First-principles data

Compound & Space group & System & Theory & Energy given off on taking up H2 [eV per molecule] & Mass that the first step takes up as H2 [%] \\
\hline
Hg1 O6 Pb2 W1 & C2, monoclinic & species: H2 & r2SCAN & 2.32 & 0.23 \\
half-Heusler GdPtBi & - & species: H2 & r2SCAN & 0.00 & 0.00 \\
Zr5HgSb3 & P63/mcm & - & r2SCAN & 0.98 & 0.39 \\